At the r2SCAN+rVV10 with HSE06 band edges level, a tellurium-site vacancy in AgZnGaTe3 [Cm, no. 8] (Wyckoff position 2a (0.5, 0, 0.73)) shows a ZPL (h⁺ capture at q = -1) of 0.59 eV, a lattice relaxation energy for hole capture by the -1 charge state of 0.31 eV, an average vibrational quantum for hole capture by a center of charge -1 of 9 meV, a lower limit of the Huang-Rhys parameter for hole capture at q = -1 of 33.2 and a classical activation barrier to radiationless hole capture at a centre of charge -1 of 0.06 eV.
At the r2SCAN+U level, a (101)-oriented surface of SrCrF4 [I4/mcm, no. 140] (F-terminated, with Sr beneath, from the bulk band edges) shows an EA of 0.59 eV.
At the r2SCAN with HSE06 band edges level, a nitrogen dopant on an oxygen site in Sn(SeO3)2 (tin(IV) selenite) [P2_1/c, no. 14] (4e (0.35, 0.65, 0.58)) shows a zero-phonon transition energy for electron capture by the q = 0 defect of 2.72 eV, a Franck–Condon shift for electron capture at charge 0 of 1.10 eV, a mean phonon energy E_ph for capture of an electron by the 0 charge state of 60 meV, a lower bound on the Huang–Rhys factor S for electron capture in charge state 0 of 18.5, a classical electron capture barrier for charge state 0 of 0.60 eV and a vertical emission energy for radiative electron capture by the 0 state of 1.62 eV.
At the r2SCAN+rVV10 with HSE06 band edges level, a germanium dopant on an arsenic site in As2Se3 (arsenic selenide) [P-1, no. 2] (2i site, fractional coordinates 0.06, 0.13, 0.16, growth regime where this defect forms most readily) (remark: further charges may be stable) shows an energy of formation for net charge +1 with the electron chemical potential at the VBM of 1.35 eV, an energy of formation for net charge 0 with the electron chemical potential at the VBM of 0.95 eV and an energy of formation for net charge -1 with the electron chemical potential at the VBM of 1.53 eV.